First-principles data

| compound | system | method | remark | static relative permittivity εr normal to c at constant strain | static relative permittivity εr along c at constant strain |
|---|---|---|---|---|---|
| oxygen-doped wurtzite Ga₀.₇₅Sc₀.₂₅N (12.5% of the anion sites) with 4.17% compensating cation vacancies | zero stress, one Ga₃₄Sc₁₂N₄₂O₆ special quasirandom structure (SQS) | DFT-LDA | not checked against measurements | 10.20 | 12.57 |
| wurtzite-structure Al₀.₈₃Sc₀.₁₇N with 4.17% of its cation sites occupied by In | zero stress, one Al₃₈Sc₈In₂N₄₈ special quasirandom structure (SQS) | DFT (r2SCAN) | - | 8.82 | 10.93 |
| wurtzite Al0.83Sc0.17N with Y on 8.33% of the cation sites | stress-free, one quasi-random Al36Sc8Y4N48 cell | r2SCAN+rVV10 | - | 9.27 | 12.14 |
| wurtzite GaN with Yb on 33.3% of the cation sites | stress-free, one quasi-random Ga32Yb16N48 cell | DFT-LDA | not checked against measurements | 10.87 | 13.67 |
| wurtzite-structure GaN with 25% of its cation sites occupied by Lu | zero stress, one Ga₃₆Lu₁₂N₄₈ special quasirandom structure (SQS) | DFT-LDA | not checked against measurements | 10.51 | 12.55 |
| wurtzite AlN co-doped with Ca (8.33% of cation sites) and Sn (8.33% of cation sites) | zero stress, one Al₄₀Ca₄Sn₄N₄₈ special quasirandom structure (SQS) | DFT-LDA | - | 8.93 | 10.79 |
| wurtzite AlN co-doped with Mg (8.33% of cation sites) and Si (8.33% of cation sites) | (0001) film, equibiaxial strain -3%, one SQS realization, cell contents Al₄₀Mg₄Si₄N₄₈ | r2SCAN+rVV10 | not checked against measurements | 7.51 | 8.84 |
| wurtzite AlN co-doped with Ga (4.17% of cation sites) and Y (4.17% of cation sites) | zero stress, one Al₄₄Ga₂Y₂N₄₈ special quasirandom structure (SQS) | r2SCAN+rVV10 | - | 8.19 | 9.66 |
| wurtzite GaN with Be on 8.33% of the cation sites and Zr on 8.33% of the cation sites | stress-free, one quasi-random Ga40Be4Zr4N48 cell | DFT-LDA | not checked against measurements | 10.66 | 12.70 |
| wurtzite-structure GaN with 33.3% of its cation sites occupied by In | (0001) film, equibiaxial strain -3%, one SQS realization, cell contents Ga₃₂In₁₆N₄₈ | DFT-LDA | not checked against measurements | 10.31 | 11.67 |
| wurtzite ZnO with Ca on 41.7% of the cation sites | stress-free, one quasi-random Zn28Ca20O48 cell | r2SCAN+rVV10 | not checked against measurements | 8.43 | 12.71 |
| wurtzite GaN with Mg on 4.17% of the cation sites and Hf on 4.17% of the cation sites | stress-free, one quasi-random Ga44Mg2Hf2N48 cell | DFT (r2SCAN) | not checked against measurements | 9.73 | 10.99 |
| wurtzite Al₀.₇₅Sc₀.₂₅N co-doped with Mg (2.08% of cation sites) and Zr (2.08% of cation sites) | zero stress, one Al₃₄Sc₁₂ZrMgN₄₈ special quasirandom structure (SQS) | DFT-LDA | - | 9.60 | 12.98 |
| wurtzite Al0.83Sc0.17N with La on 16.7% of the cation sites | stress-free, one quasi-random Al32Sc8La8N48 cell | DFT (r2SCAN) | - | 12.47 | 14.98 |
| wurtzite AlN with Lu on 33.3% of the cation sites | (0001) film at -2% biaxial strain, one quasi-random Al32Lu16N48 cell | r2SCAN+rVV10 | not checked against measurements | 9.13 | 11.12 |
| wurtzite Al0.83Sc0.17N with La on 2.08% of the cation sites | stress-free, one quasi-random Al39Sc8LaN48 cell | DFT (PBEsol) | - | 9.62 | 12.10 |
| wurtzite Ga0.75Sc0.25N with Gd on 12.5% of the cation sites | stress-free, one quasi-random Ga30Sc12Gd6N48 cell | hybrid DFT (HSE06) | not checked against measurements | 10.89 | 14.53 |
| wurtzite-structure Al₀.₇₅Sc₀.₂₅N with 8.33% of its cation sites occupied by La | (0001) film, equibiaxial strain -3%, one SQS realization, cell contents Al₃₂Sc₁₂La₄N₄₈ | r2SCAN+rVV10 | not checked against measurements | 10.70 | 13.52 |
| wurtzite-structure GaN with 41.7% of its cation sites occupied by Sc | (0001) film, equibiaxial strain +3%, one SQS realization, cell contents Ga₂₈Sc₂₀N₄₈ | DFT (r2SCAN) | not checked against measurements | 11.73 | 17.33 |
| wurtzite-structure Al₀.₆₇Sc₀.₃₃N with 8.33% of its cation sites occupied by Ga | (0001) film, equibiaxial strain -2%, one SQS realization, cell contents Al₂₈Sc₁₆Ga₄N₄₈ | DFT (r2SCAN) | not checked against measurements | 9.42 | 11.74 |
| wurtzite-structure ZnO with 8.33% of its cation sites occupied by Be | (0001) film, equibiaxial strain +1%, one SQS realization, cell contents Zn₄₄Be₄O₄₈ | r2SCAN+rVV10 | not checked against measurements | 8.82 | 9.69 |
| wurtzite AlN doped with Hf (6.25% of cation sites), charge-compensated by cation vacancies (2.08% of cation sites) | (0001) film, equibiaxial strain +3%, one SQS realization, cell contents Al₄₄Hf₃N₄₈ | DFT (r2SCAN) | not checked against measurements | 8.79 | 10.96 |
| wurtzite GaN co-doped with Li (4.17% of cation sites) and Si (8.33% of cation sites) | zero stress, one Ga₄₂Si₄Li₂N₄₈ special quasirandom structure (SQS) | hybrid DFT (HSE06) | not checked against measurements | 9.34 | 10.32 |
| (Mg, Hf)-codoped wurtzite AlN (12.5% and 12.5% of cation sites, respectively) with alternating doped and undoped basal planes | Al₃₆Mg₆Hf₆N₄₈ supercell, zero stress | hybrid DFT (HSE06) | - | 8.69 | 10.40 |
| wurtzite GaN co-doped with Be (16.7% of cation sites) and Zr (16.7% of cation sites) | zero stress, one Ga₃₂Be₈Zr₈N₄₈ special quasirandom structure (SQS) | DFT (PBEsol) | not checked against measurements | 12.10 | 17.40 |
| wurtzite Al₀.₇₅Sc₀.₂₅N co-doped with Mg (8.33% of cation sites) and Hf (8.33% of cation sites) | zero stress, one Al₂₈Sc₁₂Hf₄Mg₄N₄₈ special quasirandom structure (SQS) | r2SCAN+rVV10 | - | 9.47 | 13.66 |
| wurtzite Zn₀.₆₇Mg₀.₃₃O doped with Y (12.5% of cation sites), charge-compensated by cation vacancies (6.25% of cation sites) | zero stress, one Zn₂₃Mg₁₆Y₆O₄₈ special quasirandom structure (SQS) | DFT (r2SCAN) | not checked against measurements | 8.32 | 11.61 |
| hexagonal wurtzite AlN | (0001) epitaxial film, in-plane biaxial strain +3% | DFT (r2SCAN) | not checked against measurements | 8.35 | 9.76 |
| wurtzite AlN co-doped with Ca (25% of cation sites) and Ge (25% of cation sites) | zero stress, one Al₂₄Ca₁₂Ge₁₂N₄₈ special quasirandom structure (SQS) | DFT (PBEsol) | - | 10.87 | 12.12 |
| wurtzite AlN with Li on 8.33% of the cation sites and Ta on 8.33% of the cation sites | stress-free, one quasi-random Al40Li4Ta4N48 cell | DFT-LDA | - | 9.38 | 14.53 |
| wurtzite-structure AlN with 8.33% of its cation sites occupied by Gd | (0001) film, equibiaxial strain +1%, one SQS realization, cell contents Al₄₄Gd₄N₄₈ | DFT (r2SCAN) | not checked against measurements | 8.77 | 10.58 |
| wurtzite AlN co-doped with Zn (16.7% of cation sites) and Si (16.7% of cation sites) | zero stress, one Al₃₂Zn₈Si₈N₄₈ special quasirandom structure (SQS) | DFT-LDA | - | 8.83 | 10.05 |